Calculated properties

Within PBEsol ΔSCF on r2SCAN+rVV10 geometries, a surface Zr atom (bonded to 6 O, and to F of the adsorbate; 1.2 Å below the adsorbate-free surface's top heavy atom) beside reacted F2 (split into 2 × F (on Zr)) on bare m-ZrO2(-111) surface (adsorption density 0.75 nm⁻²) (remark: its lab check passed, but had no case like this; other products may be lower; less sure for a transition metal in a compound) is found to have a Zr 3d5/2 core-level shift with respect to the substrate line of 0.36 eV.